- β-Si3N4 [P63/m], Si-site P, charge -1, P relaxed off the site, like an interstitial beside a vacancy, no free-carrier scattering, averaged over directions: HSE06 (partly with r2SCAN force constants) + T-matrix and Boltzmann transport (remark: the same calculation in r2SCAN missed its lab check on dopants that give free carriers; the defect's scattering is probably a little low; this method makes the pure crystal's conductivity far too high) phonon thermal conductivity at 300 K and a defect density of 1 × 10¹⁷ cm⁻³ 204 W m-1 K-1, κ_lat(300 K) at a defect concentration of 1×10¹⁸ cm⁻³ 202 W m-1 K-1, lattice heat conductivity for 1 × 10¹⁹ defects per cubic centimeter at 300 K 182 W m-1 K-1, phononic thermal conductivity at 300 K with 1 × 10²⁰ defects per cubic centimeter 113 W m-1 K-1, phononic thermal conductivity at 300 K with 1 × 10²¹ defects per cubic centimetre 45.7 W m-1 K-1
- α-Al2O3 [R-3c], pair made of Al-site Si and H at an interstitial site, charge 0, C1 symmetry, local vibrational mode: the highest of 3, mainly a stretch of Si-H: RPBE at r2SCAN's lattice (remark: the structure may be metastable in r2SCAN) harmonic frequency ω 2584 cm^-1
- gaseous AlH2(PH3), name: dihydrido(phosphine)aluminium: ωB97M-V without VV10//ωB97X-D3(BJ) total dipole moment 3.69 D
- monoclinic ZrO2(010) sandwiched between TiN(001) electrodes, mean line of the regular N atoms inside the electrode in a stack: r2SCAN ΔSCF (remark: one small model of the interface; the stack has a lower, rebuilt form) N 1s core-electron binding energy (CEBE) from the Fermi level, with one-line calibration to experiment 397.03 eV
- the gas-phase dissociative electron attachment e⁻ + TaF3 → TaF2 + F⁻: r2SCAN-D4//ωB97X-D3(BJ) (remark: not checked against measurements; a ground state's spin is unsure) minimum energy thermochemically required for the reaction at 0 K 3.19 eV
- Ga-Zn-O in the amorphous phase (Ga:Zn at. ratio 2:1), O atom (bonded to 2 Ga and 1 Zn; 3.13 Å from the defect) at an O vacancy (charge 0; the missing O was bonded to 3 Ga; nearest metals Ga at 1.4 Å, Ga at 1.6 Å, Ga at 2.3 Å, Zn at 3.2 Å and Ga at 3.3 Å): r2SCAN (remark: such values missed their lab check; a learned potential made the glass) C_Q (e²qQ/h) of ¹⁷O 4.72 MHz, asymmetry ηQ of the quadrupole coupling tensor 0.20
- amorphous-phase Si2N2O, reaction Si-N + H2 → Si-H + H-N of one molecule with one Si-N bond, at one 1.73 Å bond picked as typical, with the attacked Si bonded to 1 O and 3 N, and the leaving N to 3 Si at angles of 86° and 119° to the bond: PBE0-D3(BJ) on r2SCAN+rVV10 geometries (remark: barely checked against measurements; a learned potential made the glass; other bonds change too; probably about 0.2 eV too low, to judge by coupled cluster on molecules; the highest of 3 saddles; the attacked bond doesn't fully break) ETS (vs. free gas + empty glass) 2.63 eV, transition-state energy above the molecule's lowest state beside the bond 1.85 eV
- decomposition of surface-bound Al(CH3)2 to surface-bound Al(CH3) and CH3 on aluminum-terminated Al3Ta(110): harmonic transition-state theory on RPBE//rev-vdW-DF2 (remark: no saddle was found on the path) log10 of the rate constant of the forward reaction in s⁻¹ at 200 °C 12.4, log10 of the rate constant of the forward reaction in s⁻¹ at 300 °C 12.7, log10 of the rate constant of the forward reaction in s⁻¹ at 400 °C 12.9, log10 kb (s⁻¹ per site, unit coverages) at 300 °C 13.0
- gaseous RuO3, name: ruthenium trioxide: B2GP-PLYP-D3(BJ)//ωB97X-D3(BJ) (remark: not checked against measurements; the double hybrid and the other functionals disagree; spin-contaminated) IP_ad 12.92 eV, vertical electron detachment energy of the anion 2.29 eV
- the reaction 40/13 Al3Ta(s) + TaCp(CO)4(g) → 4/3 Al2O3(s) + 1.641 Al4C3(s) + 53/13 TaC(s) + 5/2 H2(g): optB88-vdW//rev-vdW-DF2 (remark: this method missed its lab check, putting depositions too far uphill) reaction energy (electronic) -20.74 eV, reaction free energy at 200 °C with each gas at 1 bar -21.12 eV, reaction free energy at 300 °C with each gas at 1 bar -21.04 eV, reaction free energy at 400 °C with each gas at 1 bar -20.98 eV
- amorphous phase of In-Ga-Zn-O with 2:2:1 cation stoichiometry, In atom (bonded to 6 O at 2.12 to 2.43 Å), defect-free, quenched sample 3: r2SCAN with semicore states (remark: such values missed their lab check, which had only other elements; a learned potential made the glass) C_Q(¹¹⁵In) 188 MHz
- In-Zn-O in the amorphous phase (In:Zn at. ratio 1:1), O atom (neighbours Zn at 1.93 Å (which has 4 O), Zn at 1.97 Å (4 O), In at 2.09 Å (5 O); 2.53 Å from the defect) at interstitial H (charge 0; as H on metal; nearest metals Zn at 1.7 Å, In at 2.2 Å, Zn at 2.3 Å, In at 2.6 Å and Zn at 2.9 Å): r2SCAN (remark: a learned potential made the glass; the structure isn't a minimum in HSE06; this form is never the stable one in HSE06) s-channel spin population in the atom's projector augmented-wave sphere 0.002 electrons, p-orbital spin population in the atom's PAW sphere 0.101 electrons
- the gas-phase dissociative ionization e⁻ + NiH2 → NiH⁺ + H + 2 e⁻: B2GP-PLYP-D3(BJ)//ωB97X-D3(BJ) (remark: not checked against measurements; a ground state's spin is unsure) minimum energy thermochemically required for the reaction at 0 K 10.34 eV
- alpha-quartz SiO2 [P3221], B on Si's site next to C on Si's site, charge 0, spin 1/2, about C1 symmetry, nucleus: Si with 4 O at 1.60 to 1.66 Å, 1.66 Å from the atom with the most spin: HSE06 Voronoi spin population of the atom 0.001 electrons, net s-electron spin within the atom's projector augmented-wave sphere -0.004 electrons, p-orbital spin population in the atom's PAW sphere -0.008 electrons, integrated d spin density inside the atomic PAW sphere 0.005 electrons
- gaseous Ru(acac)2(CO)2, name: bis(acetylacetonato)dicarbonylruthenium: ωB97M-V//ωB97X-D3(BJ) Ru 4d AO contribution to the ionized MO (vertical ionization) 40 %, O 2p AO contribution to the ionized MO (vertical ionization) 33 %, C 2p AO contribution to the ionized MO (vertical ionization) 24 %, root-mean-square orbital radius r_rms of the electron removed by vertical ionization 2.2 angstrom
- gas-phase reaction AlF(OH)2 → Al(OH)2 + F: PBE0-D3(BJ) interatomic distance from aluminum to the fluorine atom of the leaving ligand in the reactant 1.642 angstrom, Wiberg-Mayer bond order to the leaving group (total) 0.65, inverse compliance constant of the breaking bond 473 N/m, sum of Bader atomic charges over the leaving ligand in the reactant -0.87 e, unrelaxed electronic dissociation energy 636 kJ/mol
- interstitial O in amorphous In-Ga-Zn oxide (In:Ga:Zn = 1:1:2), at a site where it rests at charge 0 as a peroxide ion, with O bonded to Zn at 1.96 Å, In at 2.16 Å, and O bonded to Zn at 2.00 Å, Zn at 2.25 Å, Fermi level at the conduction band minimum, against ½O2: HSE06 (relaxed in HSE06) (remark: a learned potential made the glass; not checked against measurements, and a related check on crystals missed; one site in one model) E_f (q = 0) 0.88 eV, E_f (q = -1) 0.49 eV, E_f (q = -2) -0.82 eV
- gaseous AlMe(dmae), name: (2-dimethylaminoethoxo)(methyl)aluminium: ωB97X-D3(BJ) ZPVE 4.973 eV
- tetragonal SrRu2As2 [I4/mmm], r2SCAN structure: HSE06 product of bulk resistivity and electron mean free path for current along a, with constant mean free path 25.2 ×10⁻¹⁶ Ω m², ρλ along the c axis at constant λ 23.4 ×10⁻¹⁶ Ω m², resistivity scaling figure of merit ρλ (constant-λ approximation, from orientation-averaged σ) 24.6 ×10⁻¹⁶ Ω m²
- interstitial F at the coincidence interface of Si-terminated CoSi2(111) with bcc Ta(110), one solute atom per 1.22 nm², matched at 5:8 surface cells, rotated by 24.7°, Ta strained by 0.5% and -1.5%: RPBE (remark: not checked against measurements; an idealized interface, with no sites tried inside the Ta) most negative segregation energy from an interstitial site in bulk CoSi2 (negative if segregation is favoured) -1.92 eV
- wurtzite-type GaN(0001) layer contacted on both sides by grounded CoAl(110) electrodes, 8 cation planes thick, CsCl-type CoAl strained to fit the film, abrupt single-domain model: r2SCAN+rVV10 (remark: not checked against measurements) second in-plane principal strain ε2 of the electrode lattice-matched to the film (tension positive) -2.2 %, maximum in-plane principal strain applied to the electrode to match the film (positive for tension) -0.2 %
- bare Ru(0001), tetrakis(dimethylamido)hafnium adsorbed on a full inhibitor layer of trichloro(propyl)silane (bound by Si(nPr)Cl3 → SiC3H7Cl* + 2 Cl*; 1.3 per nm²), less one molecule per cell,, 1.57 nm² cell, gas at 10 Pa: transition-state theory on rev-vdW-DF2//r2SCAN+rVV10 (remark: not checked against measurements; the inhibitors move aside, over an unknown barrier; with estimated vibrations) log10(θ) at adsorption-desorption equilibrium for the intact molecule, 250 °C, reactions ignored 0.0
- the intermediate in the aqueous cleavage of the Si-N bond of Si(OH)3-NHSi(OH)3 (a cluster model of silicon nitride) by HF2⁻, 3 further explicit waters, etchant at 1 mol/L, associative path; at this point: adduct: ωB97M-V/SMD//B3LYP-D4 Wiberg bond index of the Si–N bond to the leaving group 0.40, IAO net charge q(Si) of the central atom 1.90 e, IAO charge on the leaving N -0.98 e, Wiberg bond order of the new Si–F bond 0.52
- a shorted capacitor of tetragonal (P4mm) KNbO3 (001) between Pd(001) electrodes, 17 cation planes thick, ending in KO, fcc Pd strained to fit the film, abrupt single-domain model, planes counted from the interface that the polarization points away from: r2SCAN+rVV10 (remark: not checked against measurements) PDOS of cation plane 1 at the Fermi level 0.028 per eV per cation, PDOS of cation plane 2 at the Fermi level 0.037 per eV per cation, PDOS of cation plane 3 at the Fermi level 0.0012 per eV per cation, PDOS of cation plane 4 at the Fermi level 0.0034 per eV per cation, PDOS of cation plane 5 at the Fermi level 4.9e-05 per eV per cation, PDOS of cation plane 6 at the Fermi level 0.00037 per eV per cation
- bare TiN(100), reacted O3 (split into 3 × O (on Ti)), coverage 0.86 per nm²: r2SCAN on r2SCAN+rVV10 geometries (remark: other products may be lower) WF after adsorption 5.10 eV
- InGaZnO4 with an amorphous structure, O atom (bonded to 2 In and 2 Zn; 3.02 Å from the defect) at an O vacancy holding two H (charge +2; as one H on metal and a hydroxyl; the missing O was bonded to 1 In, 1 Ga and 1 Zn; nearest metals Zn at 1.9 Å, Ga at 2.0 Å, In at 2.5 Å, Ga at 2.7 Å and Ga at 3.1 Å): r2SCAN (remark: such values missed their lab check; a learned potential made the glass; the sign means little, as η is near 1) C_Q (e²qQ/h) of ¹⁷O -2.07 MHz, asymmetry ηQ of the quadrupole coupling tensor 0.92
- hexagonal TaN [P-6m2], B trapped at a vacancy of N, B next to 6 Ta, including the vacancy's formation, B taken from B2H6 with release of H2, removed N referred to the pure element: RPBE on rescaled r2SCAN geometries (remark: not checked against measurements) energy of solution ΔE_sol (ZPE not included) 2.31 eV, solution energy including r2SCAN zero-point energy 2.01 eV
- tetragonal LuCoGa5 [P4/mmm], r2SCAN structure: LAK + Boltzmann transport with a constant mean free path (remark: not checked against measurements) [ρ(B) − ρ(0)]/ρ(0) (orbital, B ⊥ J, mean of three axes, Bλ = 100 T nm) 1.5 %, [ρ(B) − ρ(0)]/ρ(0) (orbital, B ⊥ J, mean of three axes, Bλ = 1000 T nm) 40 %, ordinary (orbital) longitudinal magnetoresistance averaged over three axes at a field–mean-free-path product of 100 T nm 0.45 %, ordinary (orbital) longitudinal magnetoresistance averaged over three axes at a field–mean-free-path product of 1000 T nm 10 %
- the gas-phase dissociative ionization e⁻ + AlCl(SH) → AlCl⁺ + SH + 2 e⁻: CCSD(T)//ωB97X-D3(BJ) (remark: not checked against measurements) minimum energy thermochemically required for the reaction at 0 K 11.22 eV
- short-circuited TaN(111)/GaN(0001)/TaN(111) capacitor with a wurtzite film and Ta-terminated electrodes, 8 cation planes thick, rock-salt TaN strained to fit the film, single domain: r2SCAN+rVV10 (remark: this method missed its lab check; an interface reacted; a band edge is near the Fermi level in r2SCAN+rVV10, so carriers may spill into the film; includes any change in the interface's bonding) electron barrier with polarization pointing away from the electrode minus that with it pointing toward the electrode 0.42 eV, n-type Schottky barrier shift for P away from the electrode relative to P toward it, rescaled to a thick ferroelectric layer 0.43 eV, effective screening length 0.014 angstrom
- single interstitial Cu atom in a-TiSi2O6, Fermi level at mid-gap: DD-PBE0 on r2SCAN geometries (remark: not checked against measurements; a learned potential made the glass) lowest-energy charge state 1 e
- wurtzite Al0.83Sc0.17N with Y on 2.08% of the cation sites, stress-free, one quasi-random Al39Sc8YN48 cell: LDA (remark: not checked against measurements) a-axis lattice parameter 3.175 angstrom, c 4.976 angstrom